## clean Ru(0001), C atom (in C10H9Ru; bonded to H, 2 C and Ru, and to Ru of the surface; one of 2 alike) of the adsorbed product of the step RuCp2 → C10H9Ru* + H* (RuCp2 dissociates at a C-H bond of a ring), coverage 0.99 per nm²
RPBE ΔSCF on r2SCAN+rVV10 geometries results
remark: its lab check passed, but had no case like this; the product may have lower forms
core-level C 1s binding energy (from the Fermi level, calibrated to one measured line): 284.51 eV

## fragmentation of adsorbed Al(C2H5)F2 into AlF2 and C2H5 adspecies on Al-terminated Al3Ti(110)
rev-vdW-DF2 results
remark: this method missed its lab check; the top lies below the separated reactants or products
activation barrier from the adsorbed reactant: 0.50 eV
energy of the transition state relative to the gas-phase reactant: -1.42 eV

## hydroxyl-covered hexagonal La2O3(0001) (OH coverage 10.0 nm⁻²), aniline adsorbed, 1.20 nm² cell, gas at 10 Pa
transition-state theory on ωB97M-V//r2SCAN+rVV10 results
remark: not checked against measurements; includes a rearrangement of the surface; the slab has a lower form; the surface has many forms, and lower ones may exist
log10 of the equilibrium fractional coverage by the intact molecule, ignoring reactions (250 °C): -3.3

## amorphous In-Zn oxide (In:Zn = 1:1), Zn atom (bonded to 3 O; to 4 O without the defect; 2.11 Å from the defect) at an O vacancy (charge 0; the missing O was bonded to 2 In and 2 Zn; nearest metals Zn at 1.6 Å, In at 2.0 Å, Zn at 2.1 Å, In at 2.3 Å and Zn at 3.4 Å)
r²SCAN results
remark: such values missed their lab check; a learned potential made the glass; it may ionize in a larger cell; the sign means little, as η is near 1
quadrupole coupling C_Q of ⁶⁷Zn: 38.7 MHz
field-gradient asymmetry η: 0.99

## solid Ga2(C8H15N2)2(Et)4 (C8H15N2 has SMILES CCC(C)N=C1CCC[N-]1), molecular crystal, space group P21/c, 2 formula units per primitive cell, hypothetical packing copied from the Al analogue
r2SCAN+rVV10//rev-vdW-DF2 results
remark: the same calculation in rev-vdW-DF2 missed its lab check on differences between like compounds; melting and decomposition are ignored
log10 of the vapor pressure in Pa (25 °C): -4.0
log10 of the vapor pressure in Pa (75 °C): -0.8
log10 of the vapor pressure in Pa (125 °C): 1.6
log10 of the vapor pressure in Pa (175 °C): 3.4
sublimation temperature at a vapor pressure of 1 Torr: 411 K

## pair of neutral As and Ta atoms in vacuum, lowest electronic state found, head-on collision, by centre-of-mass energy
scalar-relativistic ωB97M-V results
remark: not checked against measurements
distance of closest approach (at 300 eV): 0.897 Å
distance of closest approach (at 1000 eV): 0.667 Å
distance of closest approach (at 3000 eV): 0.492 Å

## clean Al(111), Cl atom (bonded to Zr, and to Al of the surface; one of 2 alike) of intact adsorbed ZrCl4, coverage 0.91 per nm²
r2SCAN ΔSCF on r2SCAN+rVV10 geometries results
remark: its lab check passed, but had no case like this
core-level Cl 2p3/2 binding energy (from the Fermi level, calibrated to one measured line): 198.90 eV

## S segregant at the O-terminated Ir(111)/SiO2(0001) coincidence interface (SiO2 as α-quartz), one solute atom per 0.83 nm², matched at 13:4 surface cells, rotated by 13.9°, SiO2 strained by -0.4% and -0.4%
RPBE results
remark: not checked against measurements; an idealized interface, with no sites tried inside the SiO2; the partner has distorted
segregation energy from a substitutional site in bulk Ir (negative if bound) (most stable site): -2.59 eV

## gaseous Rh(NMe2)⁻, doublet, anion of: (dimethylamido)rhodium
PBE0-D3(BJ)//ωB97X-D3(BJ) results
electronic energy of the quartet relative to the doublet: 0.09 eV

## *MoCl4 + *Si → *MoCl3 + *SiCl on Mo(321)
rev-vdW-DF2 results
remark: this method missed its lab check; close to its periodic image, so may depend on the cell's size; a reactant or product has no intact minimum
activation barrier from the separately adsorbed reactants: 1.41 eV

## amorphous In-Ga-Zn oxide (In:Ga:Zn = 2:1:1), O atom (bonded to 2 In and 1 Ga; 2.91 Å from the defect) at interstitial H (charge -1; as H on metal; nearest metals Zn at 1.7 Å, Zn at 1.7 Å, In at 2.5 Å, Ga at 3.0 Å and Zn at 3.2 Å)
r²SCAN results
remark: not checked against measurements; a learned potential made the glass; usually not the lowest form at this charge; without the cell's charged background, about 0.2 eV higher per unit of positive charge; with the core hole its sign may differ
initial-state O 1s binding-energy shift (relative to its element's mean in the defect-free film): -0.02 eV
initial-state O 1s binding-energy shift (relative to the same atom without the defect): -0.11 eV

## N_O in amorphous Ga-Zn oxide (Ga:Zn = 5:1), at an O site originally bonded to Ga at 1.81 Å, Ga at 1.87 Å, Ga at 1.96 Å
r²SCAN results
remark: a learned potential made the glass; not checked against measurements, and a related check on crystals missed; one site in one model
reaction energy of filling the O vacancy (negative if favourable) (from ½N2, charge 0 when empty and -1 when filled, Fermi level at the conduction band minimum): -0.26 eV
reaction energy of filling the O vacancy (negative if favourable) (from ½N2, charge +2 when empty and -1 when filled, Fermi level at the conduction band minimum): -1.43 eV

## unsupported (100) nanosheet comprising 2 cationic layers of orthorhombic Pca21-HfO2, polar axis c, with 2 H2O taken up on each face per 25 Å² cell
r2SCAN+rVV10 results
remark: not checked against measurements
change from the bulk in the spacing between cation layers 1 and 2 (counted from the surface, mean of both faces): 1.9 %

## SiClN(CH3)2 adsorbed at the Si-terminated (011) face of MnP-structured RhSi, with axes b < a < c
optB88-vdW//rev-vdW-DF2 results
remark: the same calculation in rev-vdW-DF2 missed its lab check
formation energy (against CH4(g), NH3(g), SiH4(g), HCl(g) and H2(g)): -1.42 eV

## V_O+H complex in a-InGaO with In:Ga = 2:1, mean over 4 sites with 4 In around the site
HSE06 results
remark: a learned potential made the glass; not checked against measurements
reaction energy per H of filling the vacancy from H2 gas (negative if favourable) (charge +2 when empty and +1 when filled, Fermi level at the conduction band minimum): 0.10 eV

## ligand substitution in aqueous medium ([NbO(OH)3(H2O)2] + C2H2O4 ⇄ [NbO(C2O4)(OH)(H2O)2] + 2 H2O), ligand, in any protonation state: oxalate
r2SCAN-D4/SMD//B3LYP-D4 with no outer waters results
remark: not checked against measurements, and ωB97M-V/SMD's mean absolute error on binding constants is 8.1 log units
log10 of the equilibrium constant at 25 °C: 8.2

## Si(111) with one H on each top Si atom, etch step (*Si)3SiH + HCl(g) → (*Si)2SiHCl + *SiH (HCl breaking the Si-Si back bond), 1.15 nm² cell
r2SCAN+rVV10 results
Si-Cl distance at the transition state (a bond that the reaction forms): 2.86 Å
Si-H distance at the transition state (a bond that the reaction forms): 1.69 Å
Cl-H distance at the transition state (a bond that the reaction breaks): 2.00 Å
Si-Si distance at the transition state (a bond that the reaction breaks): 2.78 Å
lower bound on the transition state's imaginary frequency: 421 cm-1

## gaseous NbCl5(NH2Me)
PBE0-D3(BJ) results
dipole moment: 4.34 D
HOMO energy: -8.47 eV
calculated HOMO-LUMO gap: 4.62 eV
zero-point energy: 197.3 kJ/mol
standard entropy at 298 K: 477 J/(mol K)
harmonic wavenumber of the strongest infrared band: 380 cm-1

## β-Si3N4(0001) with 6.0 NH2 and 6.0 NH per nm², intact adsorbed SiH2I2, coverage 0.67 per nm²
r2SCAN on r2SCAN+rVV10 geometries results
shift of the vacuum level by the adsorbate (relative to the adsorbate-free surface): 1.62 eV

## monoclinic La5B2N6 in C2/m, r2SCAN structure, axes b < c < a
LAK results
product ρλ of resistivity and mean free path (constant mean free path, from the conductivity's mean over directions): 69.1 ×10⁻¹⁶ Ω m²

## the gas-phase reaction Te(SiMe3)2 → Te(SiMe3) + SiMe3
a collision-limit estimate on PBE0-D3(BJ) results
remark: not checked against measurements; spin-orbit coupling is treated only roughly
log10 of an upper bound on the high-pressure rate constant in s⁻¹ (200 °C): -11.8
log10 of an upper bound on the high-pressure rate constant in s⁻¹ (300 °C): -6.4
log10 of an upper bound on the high-pressure rate constant in s⁻¹ (400 °C): -2.5

## P21/c ZrO2 with 9.38% of the cations replaced by Co, charge-balanced by O vacancies at 4.69% site concentration, stress-free, one quasi-random Zr29Co3O61 cell
r2SCAN+rVV10 results
density: 5.673 g/cm³
effective polar phonon frequency: 346 cm-1

## HF-adsorbed a-Al2O3 (9.9 HF/nm², initially bare surface), 1.11 nm² cell
r2SCAN+rVV10 results
remark: a rebuilt layer, which a real surface needn't reach; one patch of a glass that a learned potential made; the slab may be too thin
shift of the vacuum level from the unmodified surface (against the potential deep in the slab): 0.09 eV

## 2H-moly disulfide, Sn_{Mo} defect
DD-RSH-CAM results
distance from the Sn atom to its nearest neighbour, S (charge 0): 2.52 Å
displacement of the Sn atom from the lattice site (charge 0): 0.04 Å
distance from the Sn atom to its nearest neighbour, S (charge -1): 2.49 Å
displacement of the Sn atom from the lattice site (charge -1): 0.06 Å
distance from the Sn atom to its nearest neighbour, S (charge -2): 2.49 Å
displacement of the Sn atom from the lattice site (charge -2): 0.03 Å

## Al vacancy on Al/Y-terminated D019 Al3Y(0001), ideal cut
PBEsol results
remark: the same calculation in r2SCAN missed its lab check on pure metals' adatoms; this ideal face wouldn't be stable in equilibrium
migration barrier: 0.87 eV
activation energy of diffusion, formation plus migration (stoichiometric crystal at 300 °C): 1.43 eV

## Si-O bond breaking by acid hydrolysis (H3O⁺, aqueous) in the SiF3-OSiF3 cluster model of SiO2, 3 further explicit waters, etchant at 1 mol/L, associative path
PBE0-D3(BJ)/SMD//B3LYP-D4 results
remark: this method missed its lab check; the vibrations don't confirm a saddle; probably too high, as the hydronium must stay beside the bond
Gibbs energy of the first transition state relative to the separated reactants (Si-O forms and H transfer, 25 °C): 55.2 kJ/mol

## V_O with 2 N substituting for 2 adjacent O, near the amorphous SiO2/amorphous InGaZnO4 interface, 1.2 Å into the amorphous InGaZnO4 from interface 2
TASK results
remark: one site in one model; the glass itself may hold the carrier; the same calculation in HSE06 missed its lab check
transition level above valence band of amorphous InGaZnO4 (0/-2): 2.05 eV

## a shorted capacitor of polar (Pca21) Hf0.5Zr0.5O2 (001) between C-ended TiC(111) electrodes, 8 cation planes thick, ordered alloy, rock-salt TiC strained to fit the film, single domain, polarization counted from cubic fluorite, at the interface that the polarization points toward
r2SCAN+rVV10 results
remark: not checked against measurements; an electrode reconstructed; an interface reacted; the film reconstructed here
distance from the film's outermost cations to the electrode's first plane: 1.54 Å
buckling of the electrode's first plane: 0.42 Å
Bader charge of the nearer half of the electrode: -1.85 e/nm²
mean Bader charge of the film's outermost O: -1.29 e
greatest height of the film's O beyond its outermost cations: 1.99 Å

## clean Cu(111), H2 adsorbed on a full inhibitor layer of butylphosphonic acid (bound by BuPO3H2 → PC4H10O3* + ½ H2; 5.4 per nm²), 1.48 nm² cell
transition-state theory on optB88-vdW//r2SCAN+rVV10 results
remark: r2SCAN+rVV10 missed its lab check on layers' densities and losses; includes a rearrangement of the surface
log10 of the rate constant of molecular desorption in s⁻¹ (150 °C): 11.7
log10 of the rate constant of molecular desorption in s⁻¹ (250 °C): 11.6
log10 of the rate constant of molecular desorption in s⁻¹ (350 °C): 11.5
log10 of the rate constant of molecular desorption in s⁻¹ (450 °C): 11.5

## a-InGaZnO4 (low density, 5.24 g/cc), O atom (bonded to 1 In, 1 Ga and 1 Zn; 3.47 Å from the defect) at an O vacancy (charge +2; the missing O was bonded to 2 In and 2 Zn; nearest metals In at 2.0 Å, Zn at 2.2 Å, Zn at 2.3 Å, Ga at 3.4 Å and Ga at 3.8 Å)
HSE06 on r2SCAN geometries results
remark: such values missed their lab check; a learned potential made the glass; includes a lasting rearrangement of the glass
quadrupole coupling C_Q of ¹⁷O: 4.39 MHz

## SnO2:Ta (P42/mnm, 6.25% of the Sn sublattice, [Ta] = 1.7×10²¹ cm⁻³), periodic array of neutral dopants, at the undoped r2SCAN lattice, no spin-orbit coupling
HSE06 on r2SCAN geometries results
remark: this method missed its lab check; the Fermi level is uncertain
Fermi level above the valence band edge: 4.388 eV
rise of the absorption edge: 1.797 eV

## gas-phase ligand exchange SiH3N(CH3)2 + Al(C2H5)3 → SiH3CH2CH3 + Al(N(CH3)2)(C2H5)2
ωB97X-D3(BJ) results
reaction entropy at 298 K and 1 bar: -3.8 J/(mol K)
zero-point contribution to the reaction enthalpy: 4.0 kJ/mol